Calculated properties

* NH2NH adsorbed on Ir(111) precovered with 1.9 (EtCp) per nm², 1.61 nm² cell: r2SCAN+rVV10//rev-vdW-DF2 (remark: the same calculation in rev-vdW-DF2 missed its lab check on clean surfaces) formation energy w.r.t. NH₃(g) + H₂(g) 0.83 eV
* Mo(PF3)5 adsorbed on Mo/N-terminated β-Mo2N(001): rev-vdW-DF2 (remark: this method missed its lab check; some starts fell apart, so it may be short-lived) E_form using solid Mo and HF, PH₃ and H₂ gases as references -11.56 eV
* Zn_i point defect near the interface of a-HfO₂ on a-InGaZn₄O₇, 7.1 Å into the amorphous InGaZn4O7 from interface 2, bonded to 4 O + 1 Zn at charge +2, Fermi level at the VBM of amorphous InGaZn4O7, against hcp Zn: HSE06 (remark: one site in one model; a hybrid's energy for a metal is a doubtful reference; not checked against measurements) defect formation energy in charge state +2 -4.87 eV
* Al(C2H5)Cp adsorbed on Al-terminated NiAl(100): optB88-vdW//rev-vdW-DF2 (remark: the same calculation in rev-vdW-DF2 missed its lab check; an adsorbate's ring lies on the surface, and has nearly left its metal) formation energy relative to Al(s), CH₄(g) and H₂(g) 4.71 eV
* CC(O)CHCO_ads on rhodium (100): r2SCAN+rVV10//rev-vdW-DF2 (remark: the same calculation in rev-vdW-DF2 missed its lab check) formation energy relative to CH₄(g), H₂O(g) and H₂(g) 5.37 eV
* C on Si's site near the interface of nitrided SiO2 on the polar faces of 4H-SiC, 0.9 Å into the amorphous SiO2 from interface 2, the C face, (000-1), of 4H-SiC against nitrided SiO2, at a site bonded to 1 C + 3 O, Fermi level at the VBM of 4H-SiC, against graphite and Si: HSE06 (remark: one site in one model; includes a wider rearrangement of the stack; not converged with the cell's size; not checked against measurements) defect formation energy in charge state +2 5.31 eV
* cyclo[C(CH3)CH2CH2CH2CH2] adsorbed on Al-terminated D023-ZrAl3(110): RPBE//rev-vdW-DF2 (remark: the same calculation in rev-vdW-DF2 missed its lab check) formation energy w.r.t. CH₄(g) + H₂(g) 5.77 eV
* CH₃CH(CH₂)CH₃ on θ-CuAl₂(101), Al/Cu termination: RPBE//rev-vdW-DF2 (remark: the same calculation in rev-vdW-DF2 missed its lab check) formation energy w.r.t. CH₄(g) + H₂(g) 3.09 eV
* CH₂CN on Al/Co-terminated CoAl(110) at an initial Al adatom coverage of 14.3 × 10¹⁴ cm⁻², 0.91 nm² cell: RPBE//rev-vdW-DF2 (remark: the same calculation in rev-vdW-DF2 missed its lab check on clean surfaces) formation energy relative to CH₄(g), NH₃(g) and H₂(g) 2.67 eV, ΔE_ads relative to the clean surface (positive = weaker adsorption) -0.72 eV
* atomic H adsorbed on Si-terminated IrSi(011) (axes b < a < c) precovered with 2.5 Cl per nm², 1.57 nm² cell: rev-vdW-DF2 (remark: this method missed its lab check on clean surfaces) formation energy relative to H₂(g) -0.46 eV, ΔE_ads relative to the clean surface (positive = weaker adsorption) -0.10 eV
* SiH₃SiH₂SiH₂ on CoSi(100) (Co/Si termination) precovered by 1,4-diisopropyl-1,4-diazabutadiene at 0.6 per nm², 1.56 nm² cell, iPr-dad: 1,4-diisopropyl-1,4-diazabutadiene: RPBE//rev-vdW-DF2 (remark: the same calculation in rev-vdW-DF2 missed its lab check on clean surfaces; an adsorbed state may be short-lived) formation energy w.r.t. SiH₄(g) + H₂(g) -1.80 eV
* Ti(CH₂)Cl₃ adsorbed on the TiSi₂ (131) facet terminated by silicon and titanium (C54 structure, a axis shortest, c axis longest): RPBE//rev-vdW-DF2 (remark: the same calculation in rev-vdW-DF2 missed its lab check; some starts fell apart, so it may be short-lived) E_form using solid Ti and CH₄, HCl and H₂ gases as references -4.25 eV
* oxygen vacancy (V_O) close to the interface of ZnO(112̄0) with amorphous Al₂O₃, 0.6 Å into the ZnO from interface 2, at a site bonded to 1 Al + 3 Zn, Fermi level at the VBM of ZnO, against O2 molecules: r²SCAN (remark: one site in one model; not checked against measurements) defect formation energy in charge state +2 1.35 eV, defect formation energy in charge state +1 3.06 eV, defect formation energy in charge state 0 4.37 eV
* interstitial H in amorphous Ga-Sn-O with an Ga/Sn atomic ratio of 1/1, mean over sites, Fermi level at the conduction band minimum, against ½H2: HSE06 (remark: a learned potential made the glass; not checked against measurements) formation energy in charge state +1 -0.88 eV, energy of formation at charge -1, taking only the hydride form for charge -1 1.21 eV
* Ni(CH2CHCH2)Cp adsorbed on Ni-terminated δ-Ni2Si(100) (axes b < a < c) precovered with 4.8 I per nm², 1.05 nm² cell: r2SCAN+rVV10//rev-vdW-DF2 (remark: the same calculation in rev-vdW-DF2 missed its lab check on clean surfaces) formation energy relative to gaseous Ni(CH2CHCH2)Cp -0.99 eV
* O_i point defect near the interface of a-HfO₂ on a-InGaZnO₄, 1.1 Å into the amorphous HfO2 from interface 2, bonded to 1 Hf + 1 O + 1 Zn at charge +2, bonded to 3 Hf at charge -2, Fermi level at the VBM of amorphous InGaZnO4, against O2 molecules: r²SCAN (remark: one site in one model; its depth differs with its charge; not checked against measurements) defect formation energy in charge state +1 0.83 eV
* Si vacancy near the interface of a HfO₂/SiO₂ stack on Si(110), 0.6 Å into the Si from interface 4, the lower (110) face of Si against SiO2, at a site bonded to 1 O + 3 Si, Fermi level at the VBM of Si, against Si: HISS (remark: one site in one model; includes a wider rearrangement of the stack; not checked against measurements) defect formation energy in charge state -1 5.06 eV
* CHOH adsorbed on Mo(110) precovered with 1.7 (CH3)3CN per nm², 1.75 nm² cell: optB88-vdW//rev-vdW-DF2 (remark: the same calculation in rev-vdW-DF2 missed its lab check on clean surfaces) formation energy relative to CH₄(g), H₂O(g) and H₂(g) 0.94 eV
* substitutional N at the O site in low-density amorphous InGaZnO₄ (ρ = 4.75 g/cm³), at an O site originally bonded to Ga at 1.84 Å, In at 2.04 Å, In at 2.11 Å, Fermi level at the conduction band minimum, against ½N2 and ½O2: HSE06 (relaxed in HSE06) (remark: a learned potential made the glass; not checked against measurements, and a related check on crystals missed; one site in one model) formation energy in charge state +1 5.24 eV
* CH₂CH₂I on the (0001) surface of ruthenium precovered with 5.9 chlorine atoms per nm², 1.02 nm² cell: RPBE//rev-vdW-DF2 (remark: the same calculation in rev-vdW-DF2 missed its lab check on clean surfaces) formation energy relative to CH₄(g), HI(g) and H₂(g) 2.73 eV
* Al(CH3)2 adsorbed on Al-terminated RuAl(100) precovered with 1.9 chd per nm², 1.61 nm² cell, chd: 1,3-cyclohexadiene: rev-vdW-DF2 (remark: this method missed its lab check on clean surfaces; the program warned about an electronic state) formation energy relative to Al(s), CH₄(g) and H₂(g) 0.59 eV
* interstitial O near the Si(110)/SiO₂ interface, 1.2 Å into the Si from interface 2, bonded to 2 Si at charge 0, bonded to 2 Si at charge -2, Fermi level at the VBM of Si, against O2 molecules: HISS (remark: one site in one model; its rebonding leaves an atom further out short of a bond; a charge may be bound only by the small cell; not checked against measurements) defect formation energy in charge state -1 0.48 eV
* Cl_O in amorphous In-Ga oxide (In:Ga = 1:5), mean over sites, Fermi level at the conduction band minimum, against ½Cl2 and ½O2: HSE06 (remark: a learned potential made the glass; not checked against measurements) formation energy in charge state +1 2.49 eV
* Ni(CO)₂ adsorbed on the Si-terminated NiSi₂(111) surface pre-covered by 15.6 Ni nm⁻², 1.15 nm² cell: r2SCAN+rVV10//rev-vdW-DF2 (remark: the same calculation in rev-vdW-DF2 missed its lab check on clean surfaces) E_form using solid Ni and CH₄, H₂O and H₂ gases as references 2.78 eV, ΔE_ads relative to the clean surface (positive = weaker adsorption) -0.74 eV
* near-interface V_Si in a SiO₂/Si₀.₅Ge₀.₅(001) stack (Si₀.₅Ge₀.₅ strained to Si), 7.9 Å into the Si0.5Ge0.5 from interface 1, at a site bonded to 2 Ge + 2 Si, Fermi level at the VBM of Si0.5Ge0.5, against Si: HSE06 (remark: one site in one model; the defect moves or rebonds away from this site; not checked against measurements) defect formation energy in charge state -3 4.97 eV
* Sc(CH3C(O)CHC(CH2)O)(acac) adsorbed on Sc/Si-terminated ScSi(010) (axes c < a < b), acac: acetylacetonate: r2SCAN+rVV10//rev-vdW-DF2 (remark: the same calculation in rev-vdW-DF2 missed its lab check) E_form using solid Sc and CH₄, H₂O and H₂ gases as references 2.59 eV
* vacant O site near the interface of orthorhombic-phase HfO₂(100) on amorphous Al₂O₃, 0.1 Å into the amorphous Al2O3 from interface 2, at a site bonded to 2 Al + 2 Hf, Fermi level at the VBM of orthorhombic HfO2, against O2 molecules: r²SCAN (remark: one site in one model; not checked against measurements) defect formation energy in charge state +1 2.67 eV, defect formation energy in charge state 0 6.06 eV, defect formation energy in charge state -1 10.56 eV, defect formation energy in charge state -2 15.26 eV
* Al(C2H5)2Cp adsorbed on Al/Cu-terminated η2-CuAl(001) (axes b < c < a): optB88-vdW//rev-vdW-DF2 (remark: the same calculation in rev-vdW-DF2 missed its lab check; an adsorbate's ring lies on the surface, and has nearly left its metal) formation energy (against Al(C2H5)2Cp(g)) -1.75 eV, formation energy relative to Al(s), CH₄(g) and H₂(g) 6.66 eV
* Me-amd adsorbed on Co(0001), Me-amd: N,N'-dimethylacetamidinate: RPBE//rev-vdW-DF2 (remark: the same calculation in rev-vdW-DF2 missed its lab check) formation energy relative to CH₄(g), NH₃(g) and H₂(g) 5.42 eV
* Rh(CH₂CHCH₂)(CO) adsorbed on the Si-terminated (011) surface of MnP-type RhSi (axes b < a < c) with 15.2 Si per nm² adsorbed beforehand, 1.58 nm² cell: optB88-vdW//rev-vdW-DF2 (remark: the same calculation in rev-vdW-DF2 missed its lab check on clean surfaces) E_form using solid Rh and CH₄, H₂O and H₂ gases as references 3.43 eV
* Hf-site Zn near the a-HfO₂/a-In₃GaZn₂O₈ interface, 1.7 Å into the amorphous HfO2 from interface 2, at a site bonded to 6 O, Fermi level at the VBM of amorphous In3GaZn2O8, against hcp Zn and hcp Hf: HISS (remark: one site in one model; a hybrid's energy for a metal is a doubtful reference; not checked against measurements) defect formation energy in charge state +1 8.04 eV, defect formation energy in charge state 0 9.32 eV, defect formation energy in charge state -1 11.93 eV
* interstitial H near the Al₂O₃–InAs(001) interface (In-terminated InAs), 1.0 Å into the InAs from interface 2, the lower cation-terminated (001) face of InAs against Al2O3, bonded to 1 O at charge +1, bonded to 1 In at charge -1, Fermi level at the VBM of InAs, against H2 molecules: HISS (remark: one site in one model; not converged with the cell's size; its depth differs with its charge; not checked against measurements) defect formation energy in charge state -1 1.67 eV